Calculated properties

InB4N4P in R3m / GGA-PBEsol / DOS within ~0.4 eV of EF: 0.148 states/eV per atom / Voigt–Reuss–Hill shear modulus: 111.3 GPa / Young's modulus E in the Hill approximation: 286.3 GPa / elastic stiffness c11: 331.8 GPa / elastic stiffness c12: 133.3 GPa / elastic stiffness c13: 166.9 GPa
BaLaZn2Si2 in P-3m1 / r2SCAN+SOC / E_form: -0.6 eV/atom